Calculated properties

| crystal | theory | remark | result |
|---|---|---|---|
| Rh(111) bonded to CoSi(110) (FeSi structure) | r²SCAN+rVV10 | - | interfacial distance 1.63 Å |
| amorphous Pr2Si2O7/GaN interface | r²SCAN with hybrid band edges | a learned potential made the glass; this method failed a lab check: barrier for electrons; 4f levels left out | electron tunneling barrier 2.731 eV |